First-principles data

Q: What does transition-state theory on HSE06-D3(BJ)//r2SCAN+rVV10 give for diethylzinc adsorbed on a full inhibitor layer of (dimethylamino)trimethylsilane (bound by SiMe3(NMe2) + H* → SiC3H9* + C2H7N; 2.5 per nm²), less one molecule per cell, on amorphous HfO2 with 6.7 OH per nm² (1.19 nm² cell) (remark: not checked against measurements; one patch of a glass that a learned potential made; with estimated vibrations)?
A: The Arrhenius activation energy of molecular desorption at 250 °C is 1.13 eV, the decadic logarithm of the molecular desorption rate constant in s⁻¹ at 150 °C is 4.6, the decadic logarithm of the molecular desorption rate constant in s⁻¹ at 250 °C is 7.2 and the decadic logarithm of the molecular desorption rate constant in s⁻¹ at 350 °C is 8.9.